Computed values

MS-PBEl gives a neutral Se antisite on the Sn site (Se_Sn) in a sheet of Pd5SnSe2 (32-atom simulation cell, with respect to the elemental phases) (remark: doubtful: it includes the strain energy of another functional's geometry) a formation enthalpy of 2.75 eV.